DFT results

Ca3MnFe2O8 (Pmn21); r²SCAN; bulk modulus 155 GPa
tetragonal MnB4O6N (I-4m2); r²SCAN; bulk modulus 261 GPa
CaB8O7N4 (P1); r²SCAN; bulk modulus 86 GPa
Ni6Ge2As (P-62m); r²SCAN; bulk modulus 175 GPa
tetragonal Zr2PtIn8 (P4/mmm); r²SCAN; bulk modulus 87 GPa
AgBiTe2 (P3m1), no spin; r2SCAN+rVV10; bulk modulus 49 GPa
hexagonal LuNi4B (P6/mmm); r²SCAN; bulk modulus 184 GPa
hexagonal Gd2Ga9 (P-62m); r²SCAN; bulk modulus 69 GPa
orthorhombic NaInSn (Pnma); r²SCAN; bulk modulus 33 GPa
alpha-NaAlO2 (R-3m); r²SCAN; bulk modulus 150 GPa
orthorhombic TaV2PN (Cmcm); r²SCAN; bulk modulus 252 GPa
orthorhombic PdO2 (Pnnm); GGA-PBE; bulk modulus 177 GPa
monoclinic LiFeP2S6 (C2); r2SCAN+rVV10; bulk modulus 29 GPa
rhombohedral KYTe2 (R-3m); r²SCAN; bulk modulus 30 GPa
Ti2CO (P63/mmc); r²SCAN; bulk modulus 241 GPa
Fe2TaIn (Fm-3m); r²SCAN; bulk modulus 152 GPa
CsOsF6 (R-3); r²SCAN; bulk modulus 14 GPa
rhombohedral MgAl2O3(TeO3) (R-3); r2SCAN+rVV10; bulk modulus 70 GPa
trigonal BaHg2Bi2 (P-3m1); r²SCAN; bulk modulus 33 GPa
α-Pb3V2O8; r²SCAN; bulk modulus 38 GPa
Rh2VSn (Fm-3m); r²SCAN; bulk modulus 194 GPa
β-ReO2; GGA-PBE; bulk modulus 278 GPa
hexagonal Al3BC (P63/mmc); GGA-PBE; bulk modulus 143 GPa
Cu2TiGa (Fm-3m); r²SCAN; bulk modulus 152 GPa
tetragonal SrRu2As2 (I4/mmm); GGA-PBE; bulk modulus 77 GPa
orthorhombic TlInI2 (Amm2); r2SCAN+rVV10; bulk modulus 19 GPa
K2PtIrTe4 (P-3m1); r²SCAN; bulk modulus 46 GPa
hexagonal Ti7In (P-6m2); r²SCAN; bulk modulus 116 GPa
hexagonal Hf2NiP2 (P63/mmc); r²SCAN; bulk modulus 178 GPa
orthorhombic EuRh3B2H2 (Cmmm); r²SCAN; bulk modulus 182 GPa
cubic LiRhAl2 (Fm-3m); GGA-PBE; bulk modulus 120 GPa
TiNi2Cu (I4/mmm); r²SCAN; bulk modulus 195 GPa